Calculated properties

Crystal, Symmetry, Method, Remark, ΔE_mix vs. P4/mmm Pb₂TiNbO₆ and P4/mmm Ba₂TiNbO₆ [meV atom⁻¹]
BaPbTiNbO₆, I4/mmm, HSE06, doubtful: it includes the strain energy of another functional's geometry, -1.373